First-principles data

- RbIn2Sn2Br7 [#44]: r2SCAN + spin-orbit coupling magnitude of the valence-band spin splitting 46 meV, spin-splitting energy ΔE (CB) 120 meV
- PdTeSe3 [#2]: r2SCAN + spin-orbit coupling magnitude of the valence-band spin splitting 0.00 meV, VB spin-splitting coefficient α 0.00 eV Å, spin-splitting energy ΔE (CB) 0.00 meV, spin-splitting strength α in the conduction band 0.00 eV Å
- TaF5 [#62]: r2SCAN + spin-orbit coupling magnitude of the valence-band spin splitting 0.00 meV, VB spin-splitting coefficient α 0.00 eV Å, spin-splitting energy ΔE (CB) 0.00 meV, spin-splitting strength α in the conduction band 0.00 eV Å
- Cs4CdF6 [#167]: r2SCAN + spin-orbit coupling magnitude of the valence-band spin splitting 0.00 meV, VB spin-splitting coefficient α 0.00 eV Å, spin-splitting energy ΔE (CB) 0.00 meV, spin-splitting strength α in the conduction band 0.00 eV Å